DFT results

Q: What does DFT (r2SCAN) give for orthorhombic Ba2CaHf2ZrO9 [#38] (remark: doubtful: it includes the strain energy of another functional's geometry)?
A: The mixing enthalpy with respect to Amm2 Ba2CaHf3O9 and Amm2 Ba2CaZr3O9 is 0.962 meV per atom.

Task: estimate the PET-OMat-S (machine-learned potential) result for LaCoAl4 [Pmma].
Answer: formation energy from the elements -0.5 eV atom⁻¹

Q: What does DFT (PBEsol) give for B2AlN3 [P3m1]?
A: The unit-cell parameter a is 2.738 Å and the cell length c is 13.63 Å.

Task: estimate the PBE+D3(BJ) result for a rhombohedral NaBiS2(11-20) slab [#166] (slab thickness = 8.0 Å).
Answer: ionization energy 4.8 eV

Q: What does DFT (PBE) give for P substituting for S (site 2 of 2) in Pb5S4Se [Immm] (12.5% P)?
A: The calculated maximum gap around the Fermi energy is 0.300 eV and the calculated highest occupied to lowest unoccupied eigenvalue gap is 0.000 eV.

Q: What does DFT (PBEsol) give for W2MoGe2Si4 [Fmm2]?
A: The N(E) within ~0.2 eV of EF is 0.110 states/eV per atom.

Q: What does DFT (PBEsol) give for monoclinic ScAlTaNbO8 [#8]?
A: The calculated density is 5.154 g/cm3, the mean nearest-neighbour distance is 1.902 Å, the unit-cell parameter a is 12.52 Å, the unit-cell parameter b is 3.844 Å, the cell length c is 6.638 Å and the lattice parameter β (conventional cell) is 107.2 deg.

Task: estimate the PET-MAD-S 1.6 (machine-learned potential) result for cubic TaIn [#221].
Answer: atomic volume 19 Å³ per atom